DFT results

the reaction Zn(C2H5)* → Zn* + C2H5* on Ir(111) / r²SCAN+rVV10//rev-vdW-DF2 (remark: this method puts whole depositions too far uphill) / reaction energy (each species adsorbed separately) -0.25 eV
Co(0001) (clean surface), ordered monolayer of the sulfonic acid C18H38O3S (R-SO3H → RSO3* + ½ H2, R = octadecyl), 4.76 molecules per nm², 1 per cell / optB88-vdW on rev-vdW-DF2 geometries (remark: not checked against measurements) / reaction energy per molecule (from the uncoated surface and the gas, negative if favourable) -3.48 eV
m-hafnium oxide, complex formed by a Sr dopant on a Hf site and the H interstitial (Sr_Hf–H_i), net spin 1 μB at charge -2 and 0 μB at charge -3 / HISS (remark: one charge is never the lowest (negative U); the pair isn't bound at some charges; one vibration describes it poorly; the host also self-traps holes; from an extrapolated curve; such barriers missed their lab check, and real ones can be far lower) / classical capture barrier from the configuration-coordinate curves (hole capture at charge -3) 0.83 eV
the reaction AlH2(N(CH3)3)* → AlH(N(CH3)3)* + H* on Cu(111) / optB88-vdW//rev-vdW-DF2 (remark: this method puts whole depositions too far uphill) / reaction energy (each species adsorbed separately) 0.03 eV